{"formula": "Ba2PdHfO6", "sg": "Fm-3m", "xc": "r2SCAN", "nearest-neighbour bond length d(Pd–O) [Å]": 2.02, "nearest-neighbour bond length d(Hf–O) [Å]": 2.07, "nearest-neighbour bond length d(Ba–O) [Å]": 2.89}
{"formula": "Li6O(AsO4)I", "sg": "F-43m", "xc": "r2SCAN", "nearest-neighbour bond length d(As–O) [Å]": 1.69, "nearest-neighbour bond length d(Li–O) [Å]": 1.99, "nearest-neighbour bond length d(Li–I) [Å]": 3.03}
{"formula": "Rb2SeS3", "sg": "C2/c", "xc": "r2SCAN+rVV10", "minimum S–S interatomic distance [Å]": 2.07, "nearest-neighbour bond length d(Se–S) [Å]": 2.20, "nearest-neighbour bond length d(Rb–S) [Å]": 3.28}
{"formula": "Fe2(C2O4)(HPO4)2·4H2O", "sg": "P21/c", "xc": "r2SCAN+U+rVV10", "nearest-neighbour bond length d(H–O) [Å]": 0.98, "nearest-neighbour bond length d(C–O) [Å]": 1.24, "nearest-neighbour bond length d(P–O) [Å]": 1.52, "nearest-neighbour bond length d(Fe–O) [Å]": 1.95}
{"formula": "Ca3Mg3In2Ga", "sg": "P-62m", "xc": "r2SCAN", "nearest-neighbour bond length d(Mg–Ga) [Å]": 2.86, "nearest-neighbour bond length d(Mg–In) [Å]": 3.11, "nearest-neighbour bond length d(Ca–Ga) [Å]": 3.22}
{"formula": "MgSn", "sg": "C2/m", "xc": "r2SCAN", "nearest-neighbour bond length d(Mg–Sn) [Å]": 3.01}
{"formula": "CePuP2", "sg": "R-3m", "xc": "r2SCAN", "nearest-neighbour bond length d(Pu–P) [Å]": 2.88, "nearest-neighbour bond length d(Ce–P) [Å]": 2.92}
{"formula": "Ba3SrAg2", "sg": "C2/m", "xc": "r2SCAN", "minimum Ag–Ag interatomic distance [Å]": 2.94, "nearest-neighbour bond length d(Sr–Ag) [Å]": 3.38, "nearest-neighbour bond length d(Ba–Ag) [Å]": 3.40}
{"formula": "Y4Co3Ga", "sg": "Pmm2", "xc": "r2SCAN", "minimum Co–Co interatomic distance [Å]": 2.28, "nearest-neighbour bond length d(Co–Ga) [Å]": 2.51, "nearest-neighbour bond length d(Y–Co) [Å]": 2.80, "nearest-neighbour bond length d(Y–Ga) [Å]": 2.96}
{"formula": "Ba2MgF6", "sg": "P-3m1", "xc": "r2SCAN", "nearest-neighbour bond length d(Mg–F) [Å]": 1.98, "nearest-neighbour bond length d(Ba–F) [Å]": 2.76}
{"formula": "V2Os2Al", "sg": "I4/mmm", "xc": "r2SCAN", "nearest-neighbour bond length d(V–Os) [Å]": 2.54, "nearest-neighbour bond length d(Os–Al) [Å]": 2.63}
{"formula": "Zr4Zn3Al", "sg": "P4/mmm", "xc": "r2SCAN", "nearest-neighbour bond length d(Zr–Zn) [Å]": 2.88, "nearest-neighbour bond length d(Zr–Al) [Å]": 2.97}
{"formula": "Cs3Rb4KF8", "sg": "R-3m", "xc": "r2SCAN", "nearest-neighbour bond length d(Rb–F) [Å]": 2.81, "nearest-neighbour bond length d(K–F) [Å]": 2.82, "nearest-neighbour bond length d(Cs–F) [Å]": 2.94}
{"formula": "Ba3CrNb2O9", "sg": "P-3m1", "xc": "r2SCAN+U", "nearest-neighbour bond length d(Nb–O) [Å]": 1.99, "nearest-neighbour bond length d(Cr–O) [Å]": 2.03, "nearest-neighbour bond length d(Ba–O) [Å]": 2.85}
{"formula": "Mg2RhSi2", "sg": "C2/m", "xc": "r2SCAN", "nearest-neighbour bond length d(Rh–Si) [Å]": 2.35, "minimum Si–Si interatomic distance [Å]": 2.35, "nearest-neighbour bond length d(Mg–Si) [Å]": 2.77}
{"formula": "YAgS2", "sg": "Pnma", "xc": "r2SCAN", "nearest-neighbour bond length d(Ag–S) [Å]": 2.49, "nearest-neighbour bond length d(Y–S) [Å]": 2.71}
{"formula": "Mn2NiSi", "sg": "F-43m", "xc": "r2SCAN", "minimum Mn–Mn interatomic distance [Å]": 2.50, "nearest-neighbour bond length d(Mn–Ni) [Å]": 2.50, "nearest-neighbour bond length d(Mn–Si) [Å]": 2.50}
{"formula": "CsSrCrF6", "sg": "Imma", "xc": "r2SCAN+U", "nearest-neighbour bond length d(Cr–F) [Å]": 1.90, "nearest-neighbour bond length d(Sr–F) [Å]": 2.35, "nearest-neighbour bond length d(Cs–F) [Å]": 2.96}
{"formula": "Ca2NiPd3Ge4", "sg": "P-4m2", "xc": "r2SCAN", "nearest-neighbour bond length d(Ni–Ge) [Å]": 2.44, "nearest-neighbour bond length d(Pd–Ge) [Å]": 2.44, "nearest-neighbour bond length d(Ca–Pd) [Å]": 3.21}
{"formula": "C15H12N2O2", "sg": "Cc", "xc": "r2SCAN+rVV10", "nearest-neighbour bond length d(H–O) [Å]": 0.97, "nearest-neighbour bond length d(C–H) [Å]": 1.08, "nearest-neighbour bond length d(C–N) [Å]": 1.16, "nearest-neighbour bond length d(C–O) [Å]": 1.35, "minimum C–C interatomic distance [Å]": 1.38}
{"formula": "Y3Mg4", "sg": "I4/mmm", "xc": "r2SCAN", "minimum Mg–Mg interatomic distance [Å]": 3.11, "nearest-neighbour bond length d(Y–Mg) [Å]": 3.37}
{"formula": "LaNi8Si3", "sg": "C2/c", "xc": "r2SCAN", "nearest-neighbour bond length d(Ni–Si) [Å]": 2.33, "minimum Ni–Ni interatomic distance [Å]": 2.36, "nearest-neighbour bond length d(La–Ni) [Å]": 2.97}
{"formula": "CrPaSb2O8", "sg": "Cmmm", "xc": "r2SCAN+U", "nearest-neighbour bond length d(Cr–O) [Å]": 2.04, "nearest-neighbour bond length d(Sb–O) [Å]": 2.08, "nearest-neighbour bond length d(Pa–O) [Å]": 2.17}
{"formula": "CaLaZn4", "sg": "Imm2", "xc": "r2SCAN", "minimum Zn–Zn interatomic distance [Å]": 2.62, "nearest-neighbour bond length d(Ca–Zn) [Å]": 3.12, "nearest-neighbour bond length d(La–Zn) [Å]": 3.14}
{"formula": "Ta4VFe3", "sg": "Pmmm", "xc": "r2SCAN", "nearest-neighbour bond length d(Ta–Fe) [Å]": 2.64, "nearest-neighbour bond length d(Ta–V) [Å]": 2.66}
{"formula": "Li4Fe3Sb(PO4)4", "sg": "P1", "xc": "r2SCAN+U", "nearest-neighbour bond length d(P–O) [Å]": 1.51, "nearest-neighbour bond length d(Fe–O) [Å]": 1.95, "nearest-neighbour bond length d(Li–O) [Å]": 1.97, "nearest-neighbour bond length d(Sb–O) [Å]": 2.05}
{"formula": "RbLa2AgTe4", "sg": "Cmcm", "xc": "r2SCAN+rVV10", "nearest-neighbour bond length d(Ag–Te) [Å]": 2.80, "nearest-neighbour bond length d(La–Te) [Å]": 3.19, "nearest-neighbour bond length d(Rb–Te) [Å]": 3.55}
{"formula": "Zr3C2As", "sg": "P6_3/mmc", "xc": "r2SCAN", "nearest-neighbour bond length d(Zr–C) [Å]": 2.32, "nearest-neighbour bond length d(Zr–As) [Å]": 2.75}
{"formula": "Ca2TaIr3", "sg": "P63/mmc", "xc": "r2SCAN", "nearest-neighbour bond length d(Ta–Ir) [Å]": 2.63, "minimum Ca–Ca interatomic distance [Å]": 2.90}
{"formula": "Pb(N3)Cl", "sg": "P2_1/m", "xc": "r2SCAN", "minimum N–N interatomic distance [Å]": 1.16, "nearest-neighbour bond length d(Pb–N) [Å]": 2.75, "nearest-neighbour bond length d(Pb–Cl) [Å]": 2.94}
{"formula": "RbPb2CeCl8", "sg": "P2/m", "xc": "r2SCAN+U", "nearest-neighbour bond length d(Ce–Cl) [Å]": 2.76, "nearest-neighbour bond length d(Pb–Cl) [Å]": 2.82, "nearest-neighbour bond length d(Rb–Cl) [Å]": 3.18}
{"formula": "LaAg2Sn2", "sg": "I4/mmm", "xc": "r2SCAN", "nearest-neighbour bond length d(Ag–Sn) [Å]": 2.77, "nearest-neighbour bond length d(La–Sn) [Å]": 3.52}